Formula & Symmetry & Case & experiment & Theory & Remark & Result \\
\hline
iridium antimonide (IrSb3) & Im-3 & - & bulk modulus = 105 GPa (skutterudite) & GGA-PBE & - & K_0 98 GPa \\
rubidium aluminum fluoride (RbAlF4) & Pmmn & - & - & PET-MAD-S 1.6 (machine-learned potential) & - & energy relative to the P4/mbm phase -1.64 meV/atom \\
SnSiC2 & P3m1 & P3m1 ordering, 25% unlike pairs & - & PBE+D3 & - & calculated bandgap 1.2 eV \\
indium aluminum telluride (InAlTe3) & Cm & - & - & vdW-DF-cx & doubtful: it includes the strain energy of another functional's geometry & ΔH_f -0.3 eV atom⁻¹ \\
tetragonal LaOF & - & - & - & GGA-PBE & - & energy relative to the R-3m phase -5.01 meV/atom \\
gold indium hydride (AuInH4) & Cmmm & 4.5 GPa & - & PBE+D3(BJ) & - & cell length a 6.280 Å; b-axis length 6.325 Å; c-axis lattice parameter 3.170 Å; ρ 8.329 g cm⁻³; ⟨d_NN⟩ 1.851 Å; average distance from the In site to its 6 nearest neighbors 2.091 Å \\
Ge2HfSnO6 & P4/mmm & - & - & GGA-PBEsol & - & volume 13 Å^3/atom \\
Cr2OSCl2 & Pmm2 & - & - & r2SCAN+rVV10 & - & hole effective mass m_h* harmonically averaged over directions 0.946 m0; largest local magnetic moment (spin contribution) 3.068 μ_B \\
CoNi2Sn6 & I4/mmm & - & - & SevenNet-0 (machine-learned potential) & - & minimum optical phonon frequency ω_min at the Γ point (imaginary modes negative) 41.70 cm⁻¹ \\
hafnium titanium nitride (Hf2Ti3N5) & I4/mmm & - & - & GGA-PBEsol & - & DOS within ~0.2 eV of E_F 0.372 states/eV per atom \\
RhAl2 intermetallic & P4/mmm & - & - & GGA-PBEsol & - & volume 17 Å^3/atom \\
ruthenium iron sulfide (RuFeS4) & P2/m & biaxially strained by +1.5% in the (010) plane, cell otherwise fixed & - & HSE & - & calculated bandgap 1.8 eV \\